Computed values

Task: estimate the DFT-PBE result for Pd-site Au (Au_{Pd}) in PdSe₂ (Pa-3, cubic) (1 of 8 replaced).
Answer: density of states N(E) averaged over approximately EF ± 0.4 eV 0.564 states/eV per atom

Q: What does DFT (LDA) give for Sn substituting for Zr in Hf2ZrTi2N5 (R3m) (1 in 4)?
A: The density of states N(E) averaged over approximately EF ± 0.4 eV is 0.348 states/eV per atom.

Q: What does vdW-DF give for Au-site Pt (Pt_{Au}) in Ag₃Au (P-6m2, hexagonal) (with 25% platinum) (remark: doubtful)?
A: The density of states N(E) averaged over approximately EF ± 0.4 eV is 0.291 states/eV per atom.

Q: What does DFT-PBE give for Pt-site Al (Al_{Pt}) in NiPtCo (P3m1, trigonal) (1 of 9 replaced)?
A: The density of states N(E) averaged over approximately EF ± 0.4 eV is 1.199 states/eV per atom, the near-EF spin polarization is -63.91 %, the cell spin magnetic moment is 23.68 μB and the maximum spin magnetic moment on a single atom is 1.871 μB.